Crystal	Symmetry	Functional	Magnetic moment per atom [Bohr magnetons per atom]
Ag2AlBO4	#82	r2SCAN	0.00